Calculated properties

formula; method; remark; thermochemical threshold energy at 0 K [eV]
gas-phase negative ion formation via e⁻ + CFBr3 → CBr3⁻ + F; ωB97M-V//ωB97X-D3(BJ); not checked against measurements; 2.20